Compound  Symmetry  Case  Functional  Seebeck coefficient S at T = 900 K and doping concentration 1e+18 cm⁻³ [μV K⁻¹]  Seebeck coefficient S at T = 900 K and doping concentration 1e+19 cm⁻³ [μV K⁻¹]  Seebeck coefficient S at T = 900 K and doping concentration 1e+20 cm⁻³ [μV K⁻¹]  Seebeck coefficient S at T = 900 K and doping concentration 1e+21 cm⁻³ [μV K⁻¹]
LaYO4  #8  mobile holes (h⁺)  r2SCAN + spin-orbit coupling  872  674  475  278